Simulation summary

## AgAuGeO2 (C2/c), on the lattice of AgAuSnO2
mBJ results
remark: doubtful
harmonic mean of the directional hole effective masses: 0.659 mₑ

## KNaBeGeCl6 (R3), -1% biaxial strain in the (0001) plane
r2SCAN results
remark: doubtful
harmonic mean of the directional hole effective masses: 4.396 mₑ

## C6H2F4O2 (P2_1/c), +1% biaxial strain in the (010) plane
rVV10 results
remark: doubtful
harmonic mean of the directional hole effective masses: 7.631 mₑ

## CAtN (R3m), on the lattice of CIN
LDA results
remark: doubtful
harmonic mean of the directional hole effective masses: 1.020 mₑ

## SnZnSSe (P6_3mc)
r2SCAN results
harmonic mean of the directional hole effective masses: 0.443 mₑ

## Cd5HgSSe5 (P3m1)
PBEsol results
remark: doubtful: the gap is so narrow that the bands may be inverted
harmonic mean of the directional hole effective masses: 0.083 mₑ

## Ti3Ni3PtBi4 (Cm)
r2SCAN results
harmonic mean of the directional hole effective masses: 0.720 mₑ

## C4I4S3 (P-1)
rVV10 results
harmonic mean of the directional hole effective masses: 1.529 mₑ

## InB2N3 (P63/m), at 3 GPa
rVV10 results
remark: doubtful
harmonic mean of the directional hole effective masses: 1.623 mₑ

## NaInBiH (P63mc)
r2SCAN-L results
harmonic mean of the directional hole effective masses: 0.077 mₑ

## C2H12Al2N2 (P21/c)
MVS results
harmonic mean of the directional hole effective masses: 1.748 mₑ

## tetragonal CHN, at 2 GPa
rev-vdW-DF2 results
remark: doubtful
harmonic mean of the directional hole effective masses: 2.192 mₑ

## Al4As3Sb (I-42m)
r2SCAN results
harmonic mean of the directional hole effective masses: 0.248 mₑ
median energy of optical transitions: 4.564 eV
ΔE relative to the P-4m2 configuration: -1.206 meV atom⁻¹

## C2H7N3O2 (P-1)
r2SCAN+D3(BJ) results
remark: doubtful: two programs disagree under rVV10
harmonic mean of the directional hole effective masses: 3.454 mₑ

## Mg2C3 (magnesium sesquicarbide) (Pnnm), at 6 GPa
r2SCAN results
harmonic mean of the directional hole effective masses: 1.191 mₑ
median energy of optical transitions: 5.201 eV

## Rb2K2MgP2 (R-3m)
r2SCAN results
harmonic mean of the directional hole effective masses: 2.174 mₑ
Hill shear modulus: 7.13 GPa
Young's modulus E in the Hill approximation: 18.55 GPa
C11: 27.42 GPa
C12: 11.73 GPa